r²SCAN on HSE06 geometries predicts that the complex formed by fluorine incorporated on the oxygen sublattice and scandium incorporated on the hafnium sublattice in m-hafnium oxide (charge -1, spin 1/2, on the O site with 3 Hf at a mean 2.08 Å, about C1 symmetry, nucleus: Hf with 6 O at 2.07 to 2.28 Å and 1 F at 2.19 Å, with the most spin) has a net spin on the atom (in its Voronoi cell) of 0.257 electrons.
DD-PBE0 on HSE06 geometries gives the complex formed by aluminum incorporated on the silicon sublattice and magnesium incorporated on the silicon sublattice in 4H-silicon carbide (4H polytype, charge 0, spin 3/2, on the hexagonal site of Si and the quasi-cubic site of Si, about Cs symmetry, nucleus: Si with 4 C at 1.85 to 1.89 Å, 3.84 Å from the atom with the most spin, mean of 4 alike) a net spin on the atom (in its Voronoi cell) of 0.007 electrons.